Calculated properties

* ordered Sc0.875Al0.125N (No. 8), at the lattice parameters of In7AlN8: r2SCAN average nearest-neighbor distance 2.080 angstrom, Sc-site bond length averaged over the 4 nearest neighbours 2.148 angstrom
* Hf2Ti2CN3 (No. 166), uniaxial strain ∥ [0001]: +4.5%, transverse dimensions constant: PBE average nearest-neighbor distance 2.235 angstrom, shortest Ti–neighbor distance in the first coordination shell 2.182 angstrom, maximum first-shell bond length around titanium 2.243 angstrom
* Ga5ScN6 (No. 8), at the lattice parameters of Ga5AlN6: PBEsol average nearest-neighbor distance 1.919 angstrom, Sc-site bond length averaged over the 4 nearest neighbours 2.020 angstrom
* Ni2Ge (No. 194), at the lattice parameters of Pd2Ge: PBE average nearest-neighbor distance 2.611 angstrom, first-shell ⟨d⟩ at the Ni site 2.801 angstrom
* ordered Hf0.5Ti0.5S2 (No. 10), at the lattice parameters of HfZrS4: PBE+D3(BJ) average nearest-neighbor distance 2.480 angstrom, Ti-site bond length averaged over the 6 nearest neighbours 2.469 angstrom
* ordered Mg0.5Zn0.5O (No. 26), uniaxial strain ∥ [100]: +3%, transverse dimensions constant: r2SCAN average nearest-neighbor distance 1.987 angstrom, shortest Mg–neighbor distance in the first coordination shell 1.985 angstrom, maximum first-shell bond length around magnesium 1.997 angstrom
* W2MoSi6 (No. 21), uniaxial strain ∥ [100]: +2.4%, transverse dimensions constant: PBE average nearest-neighbor distance 2.584 angstrom, shortest Si–neighbor distance in the first coordination shell 2.576 angstrom, maximum first-shell bond length around silicon 2.739 angstrom
* AuPd (No. 123), at the lattice parameters of AuCu: PBE average nearest-neighbor distance 2.740 angstrom, Pd-site bond length averaged over the 12 nearest neighbours 2.771 angstrom
* Be3ZnO4 (Amm2), +1.2% shear strain between [001] and [010]: PBEsol average nearest-neighbor distance 1.659 angstrom, shortest O–neighbor distance in the first coordination shell 1.587 angstrom, maximum first-shell bond length around oxygen 1.947 angstrom
* orthorhombic Cu2GeSe3, under biaxial strain of -1.5% in the (001) plane, other dimensions fixed: r2SCAN average nearest-neighbor distance 2.364 angstrom, shortest Ge–neighbor distance in the first coordination shell 2.356 angstrom, maximum first-shell bond length around germanium 2.482 angstrom
* AlIn2N3 (No. 164), at the lattice parameters of AlSc2N3: PBE average nearest-neighbor distance 2.157 angstrom, In-site bond length averaged over the 6 nearest neighbours 2.248 angstrom
* BPO4 (No. 23), uniaxial strain ∥ [100]: +3%, transverse dimensions constant: PBE+D3(BJ) average nearest-neighbor distance 1.535 angstrom, shortest B–neighbor distance in the first coordination shell 1.526 angstrom, maximum first-shell bond length around boron 1.526 angstrom
* V3Ir (No. 223), at the lattice parameters of Ti3Ir: PBE average nearest-neighbor distance 2.582 angstrom, V-site bond length averaged over the 14 nearest neighbours 2.915 angstrom
* LaYRu6Si4 (No. 47), under biaxial strain of -3% in the (010) plane, other dimensions fixed: PBEsol average nearest-neighbor distance 2.476 angstrom, shortest Si–neighbor distance in the first coordination shell 2.343 angstrom, maximum first-shell bond length around silicon 2.372 angstrom
* Cd3BeS3Se (No. 160), strained +4.5% in shear between [1-100] and [11-20]: r2SCAN average nearest-neighbor distance 2.312 angstrom, shortest Be–neighbor distance in the first coordination shell 2.136 angstrom, maximum first-shell bond length around beryllium 2.292 angstrom
* GaAlPSb (I212121), +1.8% shear strain between [100] and [001]: PBE average nearest-neighbor distance 2.486 angstrom, shortest P–neighbor distance in the first coordination shell 2.431 angstrom, maximum first-shell bond length around phosphorus 2.467 angstrom
* CsKHCl (P4mm), +2.4% uniaxial strain along [001], other dimensions held: PBEsol average nearest-neighbor distance 2.888 angstrom, shortest H–neighbor distance in the first coordination shell 2.656 angstrom, maximum first-shell bond length around hydrogen 2.656 angstrom
* wurtzite MgTe (No. 186), under biaxial strain of +3% in the (10-10) plane, other dimensions fixed: PBE average nearest-neighbor distance 2.859 angstrom, shortest Te–neighbor distance in the first coordination shell 2.859 angstrom, maximum first-shell bond length around tellurium 2.890 angstrom
* CrN (No. 225), at the lattice parameters of NbN: PBE average nearest-neighbor distance 2.205 angstrom, Cr-site bond length averaged over the 6 nearest neighbours 2.205 angstrom
* Cd2ZnN2 (I4/mmm), +1.5% uniaxial strain along [110], other dimensions held: PBEsol average nearest-neighbor distance 2.065 angstrom, shortest Zn–neighbor distance in the first coordination shell 1.841 angstrom, maximum first-shell bond length around zinc 1.841 angstrom
* CoSi2 (No. 225), at the lattice parameters of RuSi2: PBE average nearest-neighbor distance 2.459 angstrom, Co-site bond length averaged over the 8 nearest neighbours 2.459 angstrom
* SiO2 (Ima2), +1.5% uniaxial strain along [100], other dimensions held: PBEsol average nearest-neighbor distance 1.617 angstrom, shortest O–neighbor distance in the first coordination shell 1.612 angstrom, maximum first-shell bond length around oxygen 1.627 angstrom
* In6As5N (No. 157), under biaxial strain of +2.4% in the (0001) plane, other dimensions fixed: r2SCAN average nearest-neighbor distance 2.477 angstrom, shortest N–neighbor distance in the first coordination shell 2.218 angstrom, maximum first-shell bond length around nitrogen 2.251 angstrom
* ordered Hf0.75Zr0.25N (No. 44), uniaxial strain ∥ [010]: +2%, transverse dimensions constant: r2SCAN average nearest-neighbor distance 2.272 angstrom, shortest Hf–neighbor distance in the first coordination shell 2.265 angstrom, maximum first-shell bond length around hafnium 2.287 angstrom